in-plane migration of the O interstitial along the Σ3 (112)[11̄0] symmetric tilt boundary of CsCl-structure IrAl by RPBE (remark: not checked against measurements) -> E_seg relative to the same defect in bulk IrAl (negative = bound) -1.60 eV